Calculated properties

amorphous SiO₂ surface carrying 4.1 × 10¹⁴ OH/cm², band of the skeletal bend at N bonded to two C and Hf (mixed with the skeletal bend at Hf bonded to two N and two O; one mode per cell) at the reacting site before the step (O)2Hf(NEtMe)2* + H2O → (O)2Hf(NEtMe)(OH)* + HNEtMe (earlier: Hf(NEtMe)4 binds at O-H and loses NEtMe as HNEtMe, then the grafted group loses NEtMe as HNEtMe to another O-H), supercell cross-section 1.5 nm² by DFT-PBEsol (remark: such values missed their lab check in r2SCAN+rVV10; one small patch, and a learned potential made the glass) → ν̃_harm 399 cm⁻¹
adsorbate-free Si(001)-(2x1), band of the bend of SiH bonded to three Si (2 modes per cell) at the reacting site after the step GeH3CH3(g) → GeH2CH3* + H* (at the two atoms of one dimer (bare Si and bare Si)), supercell cross-section 2.4 nm² by r²SCAN+rVV10 (remark: the product may have lower forms) → harmonic vibrational frequency (intensity-weighted average) 618 cm⁻¹, harmonic band position after H → D exchange 463 cm⁻¹
hydroxylated α-Al2O3(0001), with 15.3 bridging OH per nm², band of the O-H stretch of hydrogen-bonded OH bonded to two Al (the higher in wavenumber of 2 such; one mode per cell) at the reacting site after the step O-H* + SiPh(OMe)3 → O-SiPh(OMe)2* + MeOH, 1.4 nm² cell by DFT-PBEsol (remark: such values missed their lab check in r2SCAN+rVV10; the product may have lower forms) → ν̃_harm 3600 cm⁻¹
zinc-blende ZnTe, N–Al complex (NTe–AlZn), charge 0, C3v symmetry, local vibrational mode: the 3rd highest of 4 found about its light atoms by RPBE at r²SCAN's lattice (remark: further local modes may be missing) → harmonic wavenumber for a supercell of 64 lattice sites with single-k-point sampling 294 cm⁻¹
pristine Ir(111), band of the symmetric Si-C stretch of CH3 bonded to Si (one mode per cell) at the reacting site after the step SiMe3* → SiMe2* + Me* (earlier: SiMe3(NMe2) dissociates at its bond to NMe2), supercell cross-section 1.0 nm² by rev-vdW-DF2 (remark: such values missed their lab check in r2SCAN+rVV10; the product may have lower forms) → ν̃_harm 648 cm⁻¹
hydroxylated hexagonal La2O3(0001), with 10.0 OH per nm², band of the symmetric La-O stretch of OH bonded to Hf and two La (mixed with the skeletal bend at Hf bonded to three Cl and three O; one mode per cell) at the reacting site before the step O-HfCl3* + H2O → O-HfCl2(OH)* + HCl (earlier: HfCl4 binds at O-H and loses Cl as HCl), 1.2 nm² cell by rev-vdW-DF2 (remark: such values missed their lab check in r2SCAN+rVV10; one of several forms of this termination; less sure, as it couples to atoms that were held) → ν̃_harm 304 cm⁻¹
hydroxylated monoclinic HfO₂(-111) with terminal and bridging OH densities of 2.3 and 2.3 nm⁻² respectively, band of the antisymmetric Hf-O stretch of O bonded to three Hf (mixed with the skeletal bend at Hf bonded to seven O; antisymmetric Hf-O stretch of O bonded to two Hf; one mode per cell) at the reacting site before the step (O)2HfCl2* + H2O → (O)2HfCl(OH)* + HCl (earlier: HfCl4 binds at O-H and loses Cl as HCl, then the grafted group loses Cl as HCl to another O-H), supercell cross-section 1.3 nm² by r²SCAN+rVV10 (remark: such values missed their lab check in r2SCAN+rVV10; less sure, as it couples to atoms that were held) → ν̃_harm 622 cm⁻¹, harmonic band position after H → D exchange 622 cm⁻¹
amorphous InGaZnO4 with 6.9 OH per nm², loss peak (mostly the O-H stretch of weakly hydrogen-bonded OH bonded to Ga) in the infrared difference spectrum (after less before, reacting groups only, field normal to the surface, 20 cm-1 line width) of the step O-H* + O-SiH2(NHtBu)* → (O)2SiH2* + tBuNH2 (earlier: SiH2(NHtBu)2 binds at O-H and loses NHtBu as tBuNH2), 1.2 nm² cell by r²SCAN+rVV10 (remark: such values missed their lab check in r2SCAN+rVV10; one small patch, and a learned potential made the glass; the product may have lower forms) → ν̃_harm 3817 cm⁻¹
wurtzite GaN in P6₃mc, No. 186, S–B complex (SN–BGa), charge +1, Cs symmetry, local vibrational mode: the 8th highest of 8, mostly of atoms other than the defect's B, in a phonon gap by DFT (r2SCAN) (remark: its lab check passed, but had no case like this) → ν_harm 389 cm⁻¹, ω_harm (³²S → ³⁴S, one atom 2.09 Å from the defect B) 381 cm⁻¹
cubic InP in F-43m, No. 216, P–Be complex (PIn–BeIn), charge +1, Cs symmetry, local vibrational mode: the 5th highest of 14 found about its light atoms by DFT (r2SCAN) (remark: further local modes may be missing; the cell may be too small) → ν_harm 370 cm⁻¹
pristine Rh(111), band of the C-H stretch of CH bonded to two C and Rh (the lower in wavenumber of 2 such; one mode per cell) at the reacting site after the step RuCp2 → Ru(C5H5)* + C5H5*, supercell cross-section 1.0 nm² by DFT-PBEsol (remark: such values missed their lab check in r2SCAN+rVV10; the product may have lower forms) → ν̃_harm 3042 cm⁻¹
p(2×2)-O on Ru(0001) at a quarter monolayer in hcp hollows, band of the rock of CH3 bonded to C (mixed with the twist of CH2 bonded to C and Zn; the 3rd highest in wavenumber of 4 such; 3 modes per cell) at the reacting site after the step ZnEt2 → ZnEt* + Et*, supercell cross-section 1.0 nm² by rev-vdW-DF2 (remark: such values missed their lab check in r2SCAN+rVV10; the product may have lower forms) → harmonic vibrational frequency (intensity-weighted average) 924 cm⁻¹
diamond-cubic Ge, C–vacancy pair (VGe–CGe), at the measured lattice, charge -2, C3v symmetry, local vibrational mode: the only one, 2-fold degenerate by DFT (r2SCAN) → ν_harm 637 cm⁻¹, harmonic wavenumber for a supercell of 64 lattice sites with single-k-point sampling 606 cm⁻¹, harmonic vibrational wavenumber after ¹²C → ¹³C isotopic substitution of the defect's C 614 cm⁻¹
pristine Al(111), band of the bend of CH bonded to two C (the 5th highest in wavenumber of 6 such; 3 modes per cell) at the reacting site after the step RuCp2 → Ru(C5H5)* + C5H5*, supercell cross-section 1.1 nm² by DFT-PBEsol (remark: such values missed their lab check in r2SCAN+rVV10; the product may have lower forms) → harmonic vibrational frequency (intensity-weighted average) 811 cm⁻¹
Cu2O in Pn-3m, Na on Cu's site next to interstitial H, charge +1, C1 symmetry, local vibrational mode: the 2nd highest of 6, a bend or wag of H across its bond to O by PBEsol at r²SCAN's lattice (remark: the structure may be metastable in r2SCAN) → ν_harm 801 cm⁻¹
zinc-blende GaAs in F-43m, S on As's site next to a vacancy of Ga, charge 0, C3v symmetry, local vibrational mode: the only one, 2-fold degenerate by RPBE at r²SCAN's lattice (remark: the ground state's spin is unsure; another spin is lower in r2SCAN; may lie within the host's longitudinal optical band) → harmonic wavenumber for a supercell of 64 lattice sites with single-k-point sampling 294 cm⁻¹
hydroxylated MgO(111), with 13.1 bridging OH per nm², gain peak (mostly the C-H stretch of CH3 bonded to N; the highest in wavenumber of 3 such) in the infrared difference spectrum (after less before, reacting groups only, field normal to the surface, 20 cm-1 line width) of the step O-H* + Hf(NMe2)4 → O-Hf(NMe2)3* + HNMe2, 0.9 nm² cell by r²SCAN+rVV10 (remark: such values missed their lab check in r2SCAN+rVV10; the product may have lower forms) → ν̃_harm 3070 cm⁻¹
OH-functionalized 4H-SiC(0001) with one group per top-layer Si atom, band of the O-H stretch of hydrogen-bonded OH bonded to Hf and Si (the lower in wavenumber of 2 such; one mode per cell) at the reacting site after the step O-H* + Hf(NMe2)4 → O-Hf(NMe2)3* + HNMe2, supercell cross-section 1.0 nm² by r²SCAN+rVV10 (remark: an idealized termination; the product may have lower forms) → ν̃_harm 3435 cm⁻¹, harmonic band position after H → D exchange 2500 cm⁻¹
TiN(111) slab with a full monolayer of NH at the lattice sites of the next N layer, band of the bend of NH bonded to three Ti (mixed with the symmetric Ti-N stretch of NH bonded to three Ti; Ti-N stretch of NH bonded to three Ti; the 2nd highest in wavenumber of 3 such; 10 modes per cell), supercell cross-section 0.9 nm² by r²SCAN+rVV10 (remark: such values missed their lab check in r2SCAN+rVV10; an idealized termination; less sure, as it couples to atoms that were held) → harmonic vibrational frequency (intensity-weighted average) 638 cm⁻¹, harmonic band position after H → D exchange 556 cm⁻¹
bixbyite In2O3 in Ia-3, Si on In's site next to interstitial O, charge -1, C1 symmetry, local vibrational mode: the 3rd highest of 6 found about its light atoms, mainly a stretch of O-Si by DFT (r2SCAN) (remark: its lab check passed, but had no case like this; further local modes may be missing) → ν_harm 881 cm⁻¹, harmonic wavenumber for ²⁸Si → ³⁰Si isotopic substitution at the Si atom of the defect 871 cm⁻¹, harmonic vibrational frequency with ¹⁸O substituted for ¹⁶O at an O site 1.65 Å from the defect Si atom 852 cm⁻¹
(0001) face of beta-Si₃N₄ carrying 6.0 NH₂ sites and 6.0 NH sites per nm², gain peak (mostly the antisymmetric N-H stretch of hydrogen-bonded NH2 bonded to Si) in the infrared difference spectrum (after less before, reacting groups only, field normal to the surface, 20 cm-1 line width) of the step Ru(chd)(CO)3 → Ru(chd)(CO)2* + CO (chd = 1,3-cyclohexadiene), supercell cross-section 1.5 nm² by r²SCAN+rVV10 (remark: such values missed their lab check in r2SCAN+rVV10; the product may have lower forms) → ν̃_harm 3642 cm⁻¹
pristine Mo(110), band of the bend of SiH bonded to four Mo (the lower in wavenumber of 2 such; one mode per cell) at the reacting site before the step SiH2* → SiH* + H* (earlier: SiH4 dissociates at its bond to H, then the fragment gives H to the face), supercell cross-section 1.1 nm² by DFT-PBEsol (remark: such values missed their lab check in r2SCAN+rVV10) → ν̃_harm 444 cm⁻¹
clean Si₀.₅Ge₀.₅(001)-(2×1) surface, band of the symmetric Si-H stretch of SiH2 bonded to two Si (one mode per cell) at the reacting site after the step Si2H6(g) → Si2H5* + H* (at the two atoms of one dimer (bare Si and bare Si)), supercell cross-section 2.5 nm² by rev-vdW-DF2 (remark: the product may have lower forms) → ν̃_harm 2106 cm⁻¹
cubic C in Fd-3m, No. 227, C–Ge complex (Cᵢ–Ge_C), charge -2, Cs symmetry, local vibrational mode: the highest of 5 found about its light atoms, mainly a stretch of C-C by RPBE at r²SCAN's lattice (remark: the defect has a further local mode, which wasn't calculated) → ν_harm 1834 cm⁻¹